B2 FeRh (Pm-3m, #221)
functional: a learned potential
lowest energy to swap two atoms with a machine-learned force field (MLFF-optimized cells, not reoptimized by DFT): 0.88 eV
MLIP energy of the most stable alternative ordering relative to the crystal (smallest cells, or any cell if clearly below the crystal, relaxed with the MLIP but not DFT): 67 meV atom⁻¹

Cr2O5Ti (C2/c, #15), pair: Cr Ti
functional: a learned potential
lowest energy to swap two atoms with a machine-learned force field (MLFF-optimized cells, not reoptimized by DFT): -0.22 eV
MLIP energy of the most stable alternative ordering relative to the crystal (smallest cells, or any cell if clearly below the crystal, relaxed with the MLIP but not DFT): -46 meV atom⁻¹